First-principles data

Formula, Space group, Method, g(EF) [per eV per atom]
orthorhombic TaTi2C3, Pnma, r2SCAN, 0.25
tetragonal Ga4PdRh3Y2, P-4m2, r2SCAN, 0.49
orthorhombic GaNi4Ge, Pmc2_1, r2SCAN, 0.36
cubic PdV6Si, Pm-3, r2SCAN, 1.22
tetragonal ordered BaMg0.5Zn1.5Sn2, P-4m2, r2SCAN, 0.23
hexagonal Pt3FeO8, P6_3mc, r2SCAN, 0.18
monoclinic InAgBa2, P2_1/m, r2SCAN, 0.25
orthorhombic Zr2HfSc3, Pmmn, r2SCAN, 1.24
rhombohedral PuScSe2, R-3m, r2SCAN, 0.93
orthorhombic Sn3Ir2NiScLa2, Amm2, r2SCAN, 0.46
tetragonal InPt6Pa, P4/mmm, r2SCAN, 0.052
La3AsTe2, Immm, r2SCAN+rVV10, 0.49